Calculations on an O atom (bonded to 1 In and 3 Zn; 3.54 Å from the defect) at interstitial H (charge +1; as a hydroxyl; nearest metals Zn at 2.5 Å, Zn at 2.5 Å, In at 2.7 Å, Ga at 3.0 Å and Ga at 3.0 Å) in amorphous InGaZnO4 (cooled at 270 K/ps) with r2SCAN meta-GGA (remark: such values missed their lab check; a learned potential made the glass) yield a NQCC C_Q for ¹⁷O of 2.01 MHz and an EFG asymmetry parameter η of 0.82.